Computed values

crystal  case  functional  remark  change in adsorption energy from the clean surface (positive if weaker) [eV]
AlCl3 adsorbed on the Al/Sc-terminated (111) surface of Al3Sc precovered with 2.5 Me-amd per nm²  2.03 nm² cell, Me-amd: N,N'-dimethylacetamidinate  r2SCAN+rVV10//rev-vdW-DF2  the same calculation in rev-vdW-DF2 missed its lab check on clean surfaces; the layer rearranges into a higher form than its reference, and a lower one may exist; the clean surface's cell may differ in width  -0.17
AlH3(N(CH3)3) adsorbed on Al/Ni-terminated NiAl(110) precovered with 2.4 dmap per nm²  1.64 nm² cell, dmap: 1-dimethylamino-2-propoxide  rev-vdW-DF2  this method missed its lab check on clean surfaces; the layer has a lower arrangement that the search missed; the clean surface's cell may differ in width  0.21
Mo(CH2CHCH2)Cp(CO)2 adsorbed on Mo(110) precovered with 9.1 O per nm²  in-plane cell area 1.75 nm²  r2SCAN+rVV10//rev-vdW-DF2  the same calculation in rev-vdW-DF2 missed its lab check on clean surfaces; it may split as it lands  1.81
BH3* on Ir(211) at an acac precoverage of 1.6 nm⁻²  1.82 nm² cell, acac: acetylacetonate  RPBE//rev-vdW-DF2  the same calculation in rev-vdW-DF2 missed its lab check on clean surfaces; a bond is so stretched that an adsorbate may be little more than its pieces; an adsorbed state may be short-lived; the layer has a lower arrangement that the search missed; the search may have missed a lower arrangement of the layer; the clean surface was searched harder than the layer; the clean surface's cell may differ in width  0.38
CH3CH(CH3)OH adsorbed on the Ru(0001) surface with 1.9 preadsorbed Cp ligands per nm²  in-plane cell area 1.59 nm²  optB88-vdW//rev-vdW-DF2  the same calculation in rev-vdW-DF2 missed its lab check on clean surfaces; the clean surface's cell may differ in width  0.16
Ti(N(CH3)2)3Cp adsorbed on Si-terminated C54-TiSi2(111) precovered with 13.2 H per nm²  1.82 nm² cell  rev-vdW-DF2  this method missed its lab check on clean surfaces; the search may have missed a lower arrangement of the layer; may include a further rebuilding of the surface; it binds differently on the clean surface  0.51
SiH3N(CH3)2 adsorbed on Si-terminated MnP-type RhSi(011) (axes b < a < c) precovered with 3.8 N(CH3)2 per nm²  in-plane cell area 1.58 nm²  rev-vdW-DF2  this method missed its lab check on clean surfaces; an adsorbed state may be short-lived; it may split as it lands; it binds differently on the clean surface  1.41
Rh(EtCp)(cod) adsorbed on Rh(211) precovered with 1.1 (EtCp) per nm²  1.78 nm² cell, cod: 1,5-cyclooctadiene  RPBE//rev-vdW-DF2  the same calculation in rev-vdW-DF2 missed its lab check on clean surfaces; an adsorbate's ring lies on the surface, and has nearly left its metal; an adsorbed state may be short-lived  0.18
SiH3N(CH3)2 adsorbed on Ni/Si-terminated NiSi(111) precovered with 1.9 (Cp) per nm²  1.54 nm² cell  optB88-vdW//rev-vdW-DF2  the same calculation in rev-vdW-DF2 missed its lab check on clean surfaces; an adsorbed state may be short-lived; it may split as it lands; the clean surface's cell may differ in width  0.33
CH2 adsorbed on Si-terminated PtSi(011) (axes b < a < c) precovered with 3.8 CH3 per nm²  1.58 nm² cell  RPBE//rev-vdW-DF2  the same calculation in rev-vdW-DF2 missed its lab check on clean surfaces; an adsorbed state may be short-lived  0.02
NiCp(NO) adsorbed on Ni-terminated δ-Ni2Si(100) (axes b < a < c) precovered with 15.3 Si per nm²  in-plane cell area 1.05 nm²  RPBE//rev-vdW-DF2  the same calculation in rev-vdW-DF2 missed its lab check on clean surfaces; an adsorbate's ring lies on the surface, and has nearly left its metal; it binds differently on the clean surface  0.32
SiH3 adsorbed on Si-terminated IrSi(011) (axes b < a < c) precovered with 15.3 Si per nm²  1.57 nm² cell  r2SCAN+rVV10//rev-vdW-DF2  the same calculation in rev-vdW-DF2 missed its lab check on clean surfaces; an adsorbed state may be short-lived; the layer is metastable  0.59
I adatom on the mixed Co/Si-terminated CoSi(100) surface with 1.9 Cp per nm² preadsorbed  in-plane cell area 1.56 nm²  r2SCAN+rVV10//rev-vdW-DF2  the same calculation in rev-vdW-DF2 missed its lab check on clean surfaces; the slab's lower magnetic state isn't used; the clean surface's cell may differ in width  -0.08
adsorbed SiH3Cl on Si-terminated Mo3Si(110) carrying 17.0 pre-adsorbed O per nm²  in-plane cell area 1.35 nm²  r2SCAN+rVV10//rev-vdW-DF2  the same calculation in rev-vdW-DF2 missed its lab check on clean surfaces; the surface itself rearranges; the layer rearranges into a lower form than its reference; it may split as it lands; the search may have missed a lower arrangement of the layer; may include a further rebuilding of the surface; it binds differently on the clean surface  1.31
Mo((CH3)3CN)2(N(CH3)2)2 adsorbed on Si-terminated tetragonal MoSi2(112) precovered with 4.8 Cl per nm²  in-plane cell area 1.65 nm²  rev-vdW-DF2  this method missed its lab check on clean surfaces; the surface itself rearranges; the layer rearranges into a higher form than its reference, and a lower one may exist; it binds differently on the clean surface  1.45
Al(CH3)2 on Al-terminated RuAl(100) pre-covered with 2.5 EtCp nm⁻²  in-plane cell area 1.61 nm²  rev-vdW-DF2  this method missed its lab check on clean surfaces; the layer rearranges into a higher form than its reference, and a lower one may exist; an adsorbed state may be short-lived; the search may have missed a lower arrangement of the layer; the clean surface's cell may differ in width  0.54
adsorbed SiH3Cl on Si-terminated NbSi2(10-12) carrying 5.2 pre-adsorbed I per nm²  in-plane cell area 1.53 nm²  r2SCAN+rVV10//rev-vdW-DF2  the same calculation in rev-vdW-DF2 missed its lab check on clean surfaces; an adsorbed state may be short-lived; it binds differently on the clean surface  0.56